Simulation summary

formula & symmetry & case & method & result \\
\hline
Sn$_{2}$Si$_{4}$GeC & Pm, #6 & +1.12% shear strain between [001] and [010] & HSE06 & calculated energy band gap 0.00 eV \\
Ni2CuAl4 & R3m & - & MACE-MPA-0 (machine-learned potential) & G$_{VRH}$ 38.88 GPa; isotropic Young's modulus in the Voigt–Reuss–Hill (VRH) scheme 104.4 GPa; c$_{11}$ 139.9 GPa; c$_{12}$ 87.75 GPa; c$_{13}$ 79.76 GPa; c$_{33}$ 239.7 GPa \\
AgCuSbO$_{3}$ & Pc, #7 & - & PBEsol & average volume per atom 13.1 A^3/atom \\
Pt$_{5}$W & P4/mmm, #123 & at 20 GPa & r²SCAN & average volume per atom 14.5 A^3/atom \\